Task: estimate the r2SCAN+rVV10 result for Tl2MnSnTe4 (space group I-42m).
Answer: mean phonon frequency (Tl) 37 cm-1, mean phonon frequency (Mn) 141 cm-1, mean phonon frequency (Sn) 128 cm-1 and mean phonon frequency (Te) 89 cm-1

Task: estimate the DFT (r2SCAN) result for Ca6NbO8 (space group No. 225).
Answer: mean phonon frequency 303 cm-1, Debye temperature of the mean phonon frequency 582 K, widest phonon gap 0 cm-1, zero point energy 56.4 meV/atom and isochoric specific heat at 298 K 0.671 J/(g K)

Task: estimate the DFT (r2SCAN) result for Ag2FeGeSe4 (space group No. 31).
Answer: mean phonon frequency (Ag) 74 cm-1, mean phonon frequency (Fe) 170 cm-1, mean phonon frequency (Ge) 189 cm-1 and mean phonon frequency (Se) 145 cm-1

Q: What does DFT (r2SCAN) give for iron mononitride (FeN) (space group No. 216)?
A: The mean phonon frequency (Fe) is 235 cm-1 and the mean phonon frequency (N) is 502 cm-1.

Task: estimate the DFT (r2SCAN) result for Y2Sn5 (space group No. 59).
Answer: mean phonon frequency (Y) 132 cm-1 and mean phonon frequency (Sn) 102 cm-1

Q: What does DFT (r2SCAN) give for tetragonal Nb4N3?
A: The mean phonon frequency (Nb) is 178 cm-1 and the mean phonon frequency (N) is 521 cm-1.

Q: What does DFT (r2SCAN) give for NbCoGe (space group Pnma)?
A: The mean phonon frequency (Nb) is 179 cm-1, the mean phonon frequency (Co) is 217 cm-1 and the mean phonon frequency (Ge) is 225 cm-1.

Q: What does DFT (r2SCAN) give for NbSbO5 (space group No. 15)?
A: The mean phonon frequency (Nb) is 248 cm-1, the mean phonon frequency (Sb) is 252 cm-1 and the mean phonon frequency (O) is 456 cm-1.